| crystal | symmetry | system | theory | remark | result |
|---|---|---|---|---|---|
| 3C-silicon carbide | F4̄3m | Hf_C defect | r2SCAN with HSE06 band edges | spin-orbit coupling matters here, and is left out; less sure for a partly filled d or f shell; a charge may not be stable | (+2/+1) charge transition level above the VBM 1.65 eV; (+2/+1) charge transition level below the CBM 0.58 eV; (+1/0) charge transition level above the VBM 1.82 eV; (+1/0) charge transition level below the CBM 0.41 eV |
| Y substitutional at the Mo site of freestanding single-layer 2H-MoSe₂ | - | - | HSE06 hybrid DFT | such values missed their lab check | (+1/0) charge transition level above the VBM -0.12 eV; (+1/0) charge transition level below the CBM 2.09 eV; (+1/0) charge transition level relative to the vacuum level -5.84 eV; (0/-1) charge transition level above the VBM 0.93 eV; (0/-1) charge transition level below the CBM 1.05 eV; (0/-1) charge transition level relative to the vacuum level -4.79 eV |
| rocksalt magnesium oxide | - | Ce_Mg defect | r2SCAN with HSE06 band edges | less sure for a partly filled d or f shell; an unsure finite-size correction; the host's gap may be too narrow; not checked against measurements | (+2/+1) charge transition level above the VBM 3.29 eV; (+2/+1) charge transition level below the CBM 3.24 eV |
| galena (PbS) | Fm-3m | Sn on Pb's site | HSE06 hybrid DFT | a charge may not be stable; spin-orbit coupling matters here, and is left out; this method missed its lab check | (+2/0) charge transition level above the VBM 0.09 eV; (+2/0) charge transition level below the CBM 0.71 eV |
| Sn_P in free-standing monolayer phosphorene | - | - | r2SCAN+rVV10+SOC | depends on the cell's size; such values missed their lab check | (0/-1) charge transition level above the VBM 0.54 eV; (0/-1) charge transition level below the CBM 0.49 eV; (0/-1) charge transition level relative to the vacuum level -4.66 eV |
| IGZO | P2/m | Fᵢ defect, no cation disorder, lowest-energy defect geometry at each charge | DD-r2SCAN | not checked against measurements | (0/-1) charge transition level above the VBM 1.47 eV; pressure coefficient of ε(0/-1) − EV -24 meV/GPa; pressure coefficient of the (0/-1) transition level relative to the conduction band, as depth below the CBM 47 meV/GPa |
| ferroelectric lithium niobate | - | Si_O defect | HSE06 hybrid DFT | a charge may not be stable; the host's gap is unsure | (-1/-2) charge transition level above the VBM 4.99 eV; (-1/-2) charge transition level below the CBM 0.24 eV |
| FeSi-type ruthenium monosilicide | P2₁3 | Crᵢ defect | r2SCAN with HSE06 band edges | an unsure finite-size correction; a lower state may be missing; spin-orbit coupling matters here, and is left out; less sure for a partly filled d or f shell; a charge may not be stable; this method missed its lab check | (+4/+3) charge transition level above the VBM 0.04 eV; (+4/+3) charge transition level below the CBM 0.70 eV |